Computed values

| Compound | Case | Method | Remark | Reaction enthalpy at 298 K [kJ/mol] |
|---|---|---|---|---|
| gas-phase reaction dmbd → CH3C(CH2)C(CH2)CH2 + H | dmbd: 2,3-dimethylbutadiene | RPBE//PBE0-D3(BJ) | not checked against measurements | 349.8 |
| gas-phase reaction Si(OCH3)3(CH2CH2CH3) + SiF(OSiH3)3 → SiF(OCH3)2(CH2CH2CH3) + Si(OCH3)(OSiH3)3 | second reactant: a molecular model of a fluoride; surface modeled: silica | r2SCAN-D4//ωB97X-D3(BJ) | not checked against measurements | -10.5 |
| protolytic elimination of CH3CHCH2 from Ni(CH2CHCH2)2 + HCOOH to form Ni(CH2CHCH2)(HCOO) in the gas phase | - | PW6B95-D3(BJ)//ωB97X-D3(BJ) | the same calculation in ωB97M-V missed its lab check on transition metals' reaction enthalpies | -42.2 |
| the gas-phase oxidative addition Rh(EtCp) + SiH2Cl2 → Rh(SiH2Cl)(EtCp)Cl | - | PBE0-D3(BJ)//ωB97X-D3(BJ) | the same calculation in ωB97M-V missed its lab check on transition metals' reaction enthalpies | -187.0 |
| the gas-phase reaction MoO2Br2 → MoO2Br + Br | - | RPBE//PBE0-D3(BJ) | not checked against measurements | 337.4 |
| gas-phase reaction ScCp2Cl → ScCpCl + Cp | - | ωB97M(2)//PBE0-D3(BJ) | not checked against measurements | 427.8 |
| gas-phase reaction GaMe2(StBu) → GaMe2(SH) + Me2C=CH2 | - | r2SCAN-D4//PBE0-D3(BJ) | not checked against measurements | 65.6 |
| gas-phase reaction MoO2F2 + NH3 → MoO2F(NH2) + HF | - | CCSD(T)//PBE0-D3(BJ) | not checked against measurements | 32.7 |